UAl (Pmma)
functional: DFT (r2SCAN)
mean Al 2p3/2 core-level shift due to screening: 0.12 eV